Computed values

[optB86b-vdW] tetragonal YTaAl(100) surface in P4/nmm, 10.1 Å thick layer: density of states within about 0.2 eV of the Fermi energy = 1.078 states/eV per atom
[DFT (PBEsol)] Ti4GaC2Se in P-6m2: density of states within about 0.2 eV of the Fermi energy = 0.265 states/eV per atom, G_VRH = 124.3 GPa, isotropic Young's modulus in the Voigt–Reuss–Hill (VRH) scheme = 296.0 GPa, elastic stiffness constant C11 = 328.3 GPa, elastic stiffness constant C12 = 74.56 GPa, elastic stiffness constant C13 = 82.68 GPa
[r2SCAN+rVV10] ZrNbCGe in P-3m1, (11-20) surface, 6.5 Å film: density of states within about 0.2 eV of the Fermi energy = 0.526 states/eV per atom
[DFT (PBEsol)] cubic Rh3Ga(111) surface in Pm-3m, 6.6 Å thick layer: density of states within about 0.2 eV of the Fermi energy = 1.232 states/eV per atom
[r2SCAN+SOC] tetragonal Ta2AuAl(100) surface in I4/mmm, 9.7 Å thick layer: density of states within about 0.2 eV of the Fermi energy = 0.643 states/eV per atom
[HSE06 hybrid DFT] BaSr in I41/amd, (110) surface, 10.1 Å film: density of states within about 0.2 eV of the Fermi energy = 0.883 states/eV per atom
[HSE06 hybrid DFT] tetragonal Ti2CrRh in P4/mmm: density of states within about 0.2 eV of the Fermi energy = 0.626 states/eV per atom, average Fermi velocity = 4.078 10⁵ m/s
[HSE06 hybrid DFT] hexagonal HfMoAs(10-10) surface in P-62m, 18.3 Å thick layer: density of states within about 0.2 eV of the Fermi energy = 0.347 states/eV per atom
[r2SCAN meta-GGA] hexagonal TaNbInC(11-20) surface in P-6m2, 6.3 Å thick layer: density of states within about 0.2 eV of the Fermi energy = 0.516 states/eV per atom
[DFT (PBEsol)] tetragonal CaPdAgSi2 in I-4m2: density of states within about 0.2 eV of the Fermi energy = 0.444 states/eV per atom, G_VRH = 42.37 GPa, isotropic Young's modulus in the Voigt–Reuss–Hill (VRH) scheme = 112.1 GPa, elastic stiffness constant C11 = 160.8 GPa, elastic stiffness constant C12 = 53.27 GPa, elastic stiffness constant C13 = 89.35 GPa
[DFT (PBEsol)] hexagonal Hf3Pd2In3(10-10) surface in P-62m, 19.3 Å thick layer: density of states within about 0.2 eV of the Fermi energy = 0.721 states/eV per atom
[DFT-LDA] hexagonal Y6Ga2Al(10-10) surface in P-62m, 6.7 Å thick layer: density of states within about 0.2 eV of the Fermi energy = 1.527 states/eV per atom
[HSE06 hybrid DFT] Y2Mo2Ge2C, slab model of the (100) surface, ≈9-Å-thick layer with the outermost Mo substituted by W, indices in the ordered crystal's lattice basis: density of states within about 0.2 eV of the Fermi energy = 0.393 states/eV per atom
[DFT (PBEsol)] cubic Cs2UBr6(111) surface in Fm-3m, 19.1 Å thick layer (remark: doubtful: the run may have ended in a false, metastable or unconverged electronic or spin state): density of states within about 0.2 eV of the Fermi energy = 1.254 states/eV per atom, largest local magnetic moment (spin contribution) = 2.069 μ_B
[r2SCAN+rVV10] tetragonal Zr4FeGa(110) surface in P4/mcc, 13.7 Å thick layer: density of states within about 0.2 eV of the Fermi energy = 0.953 states/eV per atom
[HISS] monoclinic La2PdAl2 in C2/m: density of states within about 0.2 eV of the Fermi energy = 0.577 states/eV per atom